{"formula": "gas-phase reaction Sr(Me-amd)2 + H2O → Sr(OH)(Me-amd) + HMe-amd", "case": "Me-amd: N,N'-dimethylacetamidinato", "xc": "CCSD(T)//PBE0-D3(BJ)", "remark": "not checked against measurements; the saddle lies below the separated products; the reactants first form a complex; the barrier from the reactants' complex may be much higher", "Δ‡H (one step, 298 K, from separated reactants) [kJ mol⁻¹]": -68.5}
{"formula": "gas-phase reaction AlCl2(NiPr2) → AlHCl2 + iPrN=CMe2", "xc": "ωB97M-V//PBE0-D3(BJ)", "remark": "not checked against measurements; the saddle lies below the separated products", "ΔH‡_298K for a single step [kJ mol⁻¹]": 123.8, "Gibbs free energy of activation at 298 K and 1 bar (one step) [kJ mol⁻¹]": 126, "Gibbs free energy of activation at 500 K and 1 bar (one step) [kJ mol⁻¹]": 126, "Gibbs free energy of activation at 700 K and 1 bar (one step) [kJ mol⁻¹]": 126}